Computed values

an O vacancy with added H near the interface of amorphous HfO2 on amorphous In3GaZn2O8 (0.1 Å into the amorphous HfO2 from interface 1) was studied in HSE06 hybrid DFT (remark: one site in one model; a lower structure may be missing; the passivant doesn't stay bonded at the defect; binding against interstitial H probably comes from the glass's unlike sites, not an attraction; includes a wider rearrangement of the stack; not checked against measurements), where its H binding energy relative to interstitial H 5.6 Å into a-HfO2, positive if bound, EF at midgap of a-In3GaZn2O8 equals 0.93 eV.
the H-decorated O dangling bond at an Hf–O–Hf site near the interface of monolayer WS2 capped with amorphous HfO2 (1.2 Å from interface 1 on the amorphous HfO2 side) was studied in r²SCAN+rVV10 (remark: one site in one model; a lower structure may be missing; not checked against measurements), where its binding energy (positive if bound) relative to interstitial H 5.6 Å into the amorphous HfO2 (Fermi level at the VBM of monolayer WS2) equals 0.62 eV, its binding energy (positive if bound) relative to interstitial H 5.6 Å into the amorphous HfO2 (Fermi level at mid-gap of monolayer WS2) equals 0.62 eV and its binding energy (positive if bound) relative to interstitial H 5.6 Å into the amorphous HfO2 (Fermi level at the CBM of monolayer WS2) equals 0.62 eV.